Calculated properties

Calculations on gold(III) chloride [No. 14] ([001], [010] shear strain component = +4.5%) with OFR2 yield a median optical excitation energy of 4.151 eV. With PBEsol, we obtain for bismuth trifluoride [No. 194] a median optical excitation energy of 7.465 eV. Calculations on KAs4N3O6 [P6/mmm] with r2SCAN+rVV10 yield a median optical excitation energy of 7.657 eV. Calculations on C₃N₆ScY [No. 8] with TASK yield a median optical excitation energy of 7.617 eV. With PBEsol, we obtain for F₆KRb₂Y [No. 225] a median optical excitation energy of 14.81 eV. Calculations on K2CuAgHf2S6 [Amm2] with PBEsol yield a median optical excitation energy of 4.631 eV. Calculations on CaPbTe₂ [No. 123] with WC yield a median optical excitation energy of 2.229 eV. Calculations on AlCoLiNb [No. 216] with HSE06+BSE yield a median optical excitation energy of 2.594 eV.